Simulation summary

Within one-shot HSE06 on r²SCAN+rVV10 orbitals and geometries, a free-standing (100) film of 2 cation layers cut from body-centred tetragonal (P42/mnm) GaN (indexed on a 5.5 × 5.5 × 3.2 Å cell, bare) (remark: not checked against measurements) is found to have a surface energy (mean of both faces) of 1.04 J/m2, an energy relative to the bulk wurtzite (P63mc) phase of 671.8 meV per cation and an energy of the crystal that it was cut from relative to the bulk wurtzite (P63mc) phase of 104.0 meV per cation.
wurtzite GaN co-doped with Zn (4.17% of cation sites) and Si (4.17% of cation sites) (relaxed lattice parameters and positions (zero stress), one Ga₄₄Zn₂Si₂N₄₈ SQS, no configurational averaging) was studied in r²SCAN+rVV10, where its volume per cation site equals 22.45 Å³, its c/a ratio equals 1.630 and its mean internal parameter u equals 0.3765.
Within HSE06, Hf-site Na in monoclinic hafnia (spin-polarized, total moment 1 μB at charge state 0 and 0 μB at charge state -1, not the lowest-energy structure but a metastable one at charge state -1) (remark: such values missed their lab check) is found to have a relaxation energy (charge 0, from the geometry of charge -1) of 1.42 eV and a relaxation energy (charge -1, from the geometry of charge 0) of 1.76 eV.
The 11 O atoms (those within 4 Å of the defect) at an O vacancy (charge 0; the missing O was bonded to 1 In and 3 Ga; nearest metals In at 1.8 Å, Ga at 2.0 Å, Ga at 2.3 Å, Ga at 2.3 Å and Zn at 3.5 Å) in a-InGaZnO (In:Ga:Zn = 2:3:1) was studied in r2SCAN (remark: not checked against measurements; a learned potential made the glass), where its mean initial-state O 1s binding-energy shift (relative to the same atoms without the defect) equals 0.20 eV.
Within r2SCAN, an In atom (neighbours O at 2.09, 2.11, 2.11, 2.20 and 2.39 Å; nearest metal Zn at 3.28 Å; 2.47 Å from the defect) at an O vacancy holding one H (charge 0; as H on metal; the missing O was bonded to 3 In and 1 Ga; nearest metals Ga at 1.7 Å, In at 2.0 Å, In at 2.3 Å, In at 2.5 Å and Ga at 3.4 Å) in am-InGaZnO₄ (remark: a learned potential made the glass; this form is never the stable one in HSE06) is found to have a net s spin on the atom (in its PAW sphere) of 0.006 electrons, a net p spin on the atom (in its PAW sphere) of 0.002 electrons and a net d spin on the atom (in its PAW sphere) of 0.001 electrons.
Within CCSD(T)//ωB97X-D3(BJ), the gas-phase dissociative ionization e⁻ + CH2=NH → CH2 + NH⁺ + 2 e⁻ (parent molecule: methanimine) (remark: a ground state's spin is unsure; spin-contaminated) is found to have a thermochemical threshold energy at 0 K of 20.16 eV.
Within r²SCAN on r²SCAN+rVV10 geometries, a C atom (in CH3O; bonded to 3 H and O) of reacted MeOH (split into CH3O (on Si) and H (on N)) on bare β-Si3N4(0001) (coverage 0.67 per nm²) (remark: the surface is metastable, as it has a lower form; other products may be lower) is found to have a Bader charge of C (ground state) of 0.44 e, a Bader charge of C (with the core hole, counting its charge) of -0.53 e and an adsorbate's gain of Bader electrons with the core hole (which overstates the charge transfer) of 0.14.
The Ge primary knock-on atom (PKA) in cubic ordered Si₀.₅Ge₀.₅ [No. 216] (struck atom bonded to 4 Si, 20.6 eV transferred, single event, 144 atoms per cell, 0 K, initial momentum along [1 0.08 0.09], 55° off the direction to a bonded atom, Si lying 4.4 Å downrange at a lateral offset of 1.4 Å) was studied in r²SCAN molecular dynamics, where its distance of the struck atom from its site (at 5.9 fs) equals 0.43 Å, its distance of the struck atom from its site (at 9.05 fs) equals 0.66 Å, its distance of the struck atom from its site (at 12.31 fs) equals 0.88 Å, its distance of the struck atom from its site (at 17.45 fs) equals 1.21 Å, its distance of the struck atom from its site (at 26.65 fs) equals 1.77 Å and its distance of the struck atom from its site (at 40.46 fs) equals 2.55 Å.
Within scalar-relativistic CCSD(T), an isolated system of one neutral aluminum atom and one neutral arsenic atom (lowest potential curve found, separated-atom asymptote set to zero) (remark: not checked against measurements) is found to have an interaction energy (1.1 Å apart) of 45.77 eV, an interaction energy (1.2 Å apart) of 30.77 eV, an interaction energy (1.3 Å apart) of 20.48 eV, an interaction energy (1.4 Å apart) of 13.22 eV, an interaction energy (1.5 Å apart) of 8.089 eV and an interaction energy (1.6 Å apart) of 4.509 eV.
Within HSE06 on r²SCAN geometries, an O atom (bonded to 2 In and 1 Ga; 2.77 Å from the defect) at an O vacancy holding one H (charge +1; as H on metal; the missing O was bonded to 2 In, 1 Ga and 1 Zn; nearest metals Ga at 1.7 Å, In at 2.1 Å, In at 2.6 Å, Zn at 2.6 Å and Ga at 3.7 Å) in a-InGaZnO (In:Ga:Zn = 1:3:2) (remark: such values missed their lab check; a learned potential made the glass) is found to have a quadrupole coupling C_Q of ¹⁷O of 3.66 MHz.
Within optB88-vdW//r²SCAN+rVV10, the reaction [C2H6N]* + Ru(C6H6)(chd) → [C2H6N]Ru(C6H6)* + chd (Ru(C6H6)(chd) = (benzene)(1,3-cyclohexadiene)ruthenium) at a full inhibitor layer of bis(dimethylamino)dimethylsilane (bound by SiMe2(NMe2)2 → SiC4H12N* + C2H6N*; 1.1 per nm²) on clean TiN (100) facet (1.78 nm² of surface per supercell) (remark: not checked against measurements; a spectator ligand has slipped on or left its metal) is found to have a reaction energy (from the separated reactants to the separated products) of 0.10 eV.
Within rev-vdW-DF2, CH₃C(C)(CH₃)NH₂(ads) on Ir(111) (remark: this method missed its lab check) is found to have a formation energy (against CH4(g), NH3(g) and H2(g)) of 1.88 eV.
gaseous TiCl(OMe)2⁺ (singlet, cation of: chlorodimethoxotitanium) was studied in ωB97X-D3(BJ), where its Ti-Cl distance equals 2.150 Å, its Ti-O distance (center to ligand) equals 1.702 Å, its Cl-Ti-O angle equals 114 degrees and its O-Ti-O angle equals 114 degrees.
Within ωB97M-V without VV10//ωB97X-D3(BJ), gaseous BiH (name: bismuth monohydride) is found to have a dipole moment of 0.68 D.
Within r²SCAN+rVV10, Si(OEt)4 adsorbed on Si(100)-(2×1), with one OH and one H on each dimer, and every OH on the same side of the row (coverage 0.85 × 10¹⁴ cm⁻², molecular state) is found to have a net Bader charge on the adsorbate of 0.03 e and a vacuum level shift on adsorption of -0.62 eV.
Within transition-state theory on r²SCAN+rVV10, the reaction EtI → I* + C2H5* (EtI = iodoethane) on bare Mo(110) slab (lateral cell area 1.12 nm², under 10 Pa of gas) (remark: this method missed its lab check on sticking probabilities; a lower path may exist; with estimated vibrations) is found to have a log10 of the net rate per site in s⁻¹, ignoring competing reactions (150 °C) of 4.3, a log10 of the net rate per site in s⁻¹, ignoring competing reactions (250 °C) of 4.3, a log10 of the net rate per site in s⁻¹, ignoring competing reactions (350 °C) of 4.2 and a log10 of the net rate per site in s⁻¹, ignoring competing reactions (450 °C) of 4.2.
the reaction Ru(cymene)(chd)* → Ru(cymene)* + chd* on Ru(0001) precovered with 5.0 H per nm² (1.59 nm² cell, chd: 1,3-cyclohexadiene, cymene: p-cymene) was studied in harmonic transition-state theory on RPBE//rev-vdW-DF2 (remark: the search may have missed a lower arrangement of the layer; the path may rise further; only an estimate, as no saddle converged; may be too fast, as any rise to the separated fragments isn't counted; the reactant is unbound in this method, so this means little), where its log10 of the forward rate constant in s⁻¹ (200 °C) equals 2.8, its log10 of the forward rate constant in s⁻¹ (300 °C) equals 4.5 and its log10 of the forward rate constant in s⁻¹ (400 °C) equals 5.7.
a 5-layer MoSe₂ slab with the stacking sequence AbA-BcB-CaC-AbA-BcB (stacking written from the bottom layer up, anion sites capitalized) was studied in HSE06 on r²SCAN+rVV10 geometries (remark: not checked against measurements), where its theoretical band gap equals 1.48 eV.
Within LDA, monoclinic (P21/c) HfO2 with Gd on 12.5% of the cation sites and compensating vacancies on 3.12% of the O sites (clamped to the polar phase's (001) plane at -2% biaxial strain, in its own lowest orientation, one quasi-random Hf28Gd4O62 cell) (remark: not checked against measurements) is found to have a mean static permittivity (at fixed strain) of 16.7, a static permittivity normal to the film (at fixed strain, with its long axis along the film's normal and its twofold axis in the film's plane) of 14.9, a mean optical permittivity of 4.92, a lowest principal static permittivity (at fixed strain) of 14.7, a middle principal static permittivity (at fixed strain) of 17.3 and a highest principal static permittivity (at fixed strain) of 18.2.
MgNi2P [Pnma] (r2SCAN structure, axes c < b < a) was studied in r2SCAN, where its mean Fermi velocity equals 3.24 ×10⁵ m/s.
the InMe3/Co(0001) adsorption system with no coadsorbates (coverage 1.19 per nm², reacted: split into InCH3 (on Co) and 2 × CH3 (on Co), 2 In-C bonds opened) was studied in r²SCAN+rVV10 (remark: this method missed its lab check), where its reactive adsorption energy from the gas (negative if exothermic) equals -3.35 eV.
A surface Al atom (bonded to 5 O; 1.5 Å below the adsorbate-free surface's top heavy atom) beside reacted CF2 (split into CF (on Al and O) and F (on Al)) on bare α-Al2O3(0001) (coverage 0.73 per nm²) was studied in r²SCAN ΔSCF on r²SCAN+rVV10 geometries (remark: its lab check passed, but had no case like this; its calibration, in a metal, may not carry over; other products may be lower), where its core-level Al 2p3/2 binding energy (from the vacuum level of the adsorbate-free surface, calibrated to one measured line) equals 79.01 eV.
host-network oxygen near the interface of a-InGaZnO₄ covered by a-SiO₂ (model 2) (3.2 Å into the amorphous InGaZnO4 from interface 1, total charge +1, reaction: O-H → H on another O, sought towards the channel's middle) was studied in r²SCAN + harmonic transition-state theory (remark: one path at one site in one model; only H's modes are counted; no tunnelling; not checked against measurements), where its kinetic isotope effect on the forward rate, hydrogen over deuterium (at 125 °C) equals 3.7, its kinetic isotope effect on the forward rate, hydrogen over deuterium (at 400 °C) equals 2.4, its kinetic isotope effect on the reverse rate, hydrogen over deuterium (at 125 °C) equals 3.9 and its kinetic isotope effect on the reverse rate, hydrogen over deuterium (at 400 °C) equals 2.4.
Within scalar-relativistic CCSD(T), an isolated system of one neutral cobalt atom and one neutral osmium atom (lowest state identified, atoms colliding head-on, vs. initial relative kinetic energy) (remark: not checked against measurements; lacks spin-orbit coupling, which matters here) is found to have a distance of closest approach (at 10 eV) of 1.479 Å, a distance of closest approach (at 30 eV) of 1.283 Å and a distance of closest approach (at 100 eV) of 1.060 Å.